Calculated properties

magnesium metaborate (001) (Pbcn) / r2SCAN+rVV10 / surface energy: 0.79 J/m²
Cu₂MgSnTe₄ (001) (I4̄2m) / r²SCAN / surface energy: 0.28 J/m²
Sr2RuN2 (I4/mmm), (001) surface / r²SCAN / surface energy: 0.63 J/m²
tungsten(VI) fluoride (101) (Pnma) / r2SCAN+rVV10 / surface energy: 0.13 J/m²